First-principles data

| Formula | Case | Method | Remark | W–C bond-stretching stiffness for each of the 2 C atoms closest to W [eV/Å²] | W–C stretching force constant for the 3rd nearest C atom [eV/Å²] | Spring constant along the line from tungsten to the 4th closest carbon atom [eV/Å²] |
|---|---|---|---|---|---|---|
| 4H-SiC | substitutional tungsten impurity at the silicon site (WSi), 4H, Si(k) site, charge state +1, 1 unpaired electron | PBEsol | its small supercell probably lowers the symmetry; rough, as its electronic state depends on the k-points; the force constants are rough; sensitive to a small gap between the defect's levels | 16.7 | 15.2 | 14.3 |